r2SCAN+U predicts that triclinic AgCrOF4 [P-1] has an ω_p of 1.93 eV, an RMS Fermi velocity of 2.39 ×10⁵ m/s, a ρλ of 43.6 ×10⁻¹⁶ Ω m², a lowest plasma frequency ω_p of 0.45 eV, a highest plasma frequency ω_p in any direction of 3.27 eV and an electrical resistivity times electron mean free path (ρ·λ) for transport along the best axis of 16.7 ×10⁻¹⁶ Ω m². r2SCAN meta-GGA predicts that La4RhGa3 [Pmm2] has an ω_p of 2.51 eV, an RMS Fermi velocity of 2.75 ×10⁵ m/s, a ρλ of 24.1 ×10⁻¹⁶ Ω m², a lowest plasma frequency ω_p of 1.92 eV, a highest plasma frequency ω_p in any direction of 2.82 eV and an electrical resistivity times electron mean free path (ρ·λ) for transport along the best axis of 19.6 ×10⁻¹⁶ Ω m². r2SCAN meta-GGA gives orthorhombic FeCo5 [Cmmm] an ω_p of 7.40 eV, an RMS Fermi velocity of 5.68 ×10⁵ m/s, a ρλ of 6.46 ×10⁻¹⁶ Ω m², a lowest plasma frequency ω_p of 6.90 eV, a highest plasma frequency ω_p in any direction of 7.69 eV and an electrical resistivity times electron mean free path (ρ·λ) for transport along the best axis of 5.42 ×10⁻¹⁶ Ω m². r2SCAN meta-GGA gives tetragonal MgZr2Zn3 [P4/mmm] an ω_p of 4.41 eV, an RMS Fermi velocity of 4.86 ×10⁵ m/s, a ρλ of 13.8 ×10⁻¹⁶ Ω m², a lowest plasma frequency ω_p of 3.22 eV, a highest plasma frequency ω_p in any direction of 4.90 eV and an electrical resistivity times electron mean free path (ρ·λ) for transport along the best axis of 11.3 ×10⁻¹⁶ Ω m².